Computed values

Within r²SCAN on r²SCAN+rVV10 geometries, a free-standing (110) film of 8 cation layers cut from polar orthorhombic (Pca21) Hf0.5Zr0.5O2 (polar axis c, Hf and Zr in alternate planes, with 5 H2O taken up on each face per 37 Å² cell) (remark: not checked against measurements; some molecules are loosely bound and turn easily; sensitive to the arrangement of H) is found to have an absolute value of the vacuum-level discontinuity across the film of 0.00 eV.

a free-standing HfO2 slab (parent phase: monoclinic P21/c, orientation: (110), cation layers: 8) (with 1 H2O taken up on each face per 38 Å² cell) was studied in r²SCAN+rVV10 (remark: not checked against measurements; sensitive to the arrangement of H), where its absolute value of the vacuum-level discontinuity across the film equals 0.00 eV and its change in ionization potential relative to the bare film (from the bulk VBM, averaged over both surfaces) equals 0.73 eV.